First-principles data

Tl$_{2}$AgBr$_{2}$Cl$_{2}$ in Pmm2, #25 was studied in r2SCAN+rVV10, where its formation enthalpy equals -0.8 eV/atom.
Zr$_{12}$RhIn$_{3}$ in P4/mmm, #123 was studied in r²SCAN, where its hyperbolic bandwidth equals 0.00 eV and its average interband ε₂ between 800 and 2500 nm equals 54.